[LDA] TiMoNi₄Si₉ (Cm, No. 8), Cu_{Ni} defect (site 4 of 4), 1 in 12 (remark: doubtful: it includes the strain energy of another functional's geometry): ΔE_sub = 1.83 eV
[LDA] HfAu5 (C2/m), (110) surface, 14.4 Å film (remark: doubtful: it includes the strain energy of another functional's geometry): surface energy per unit area = 2.04 J/m^2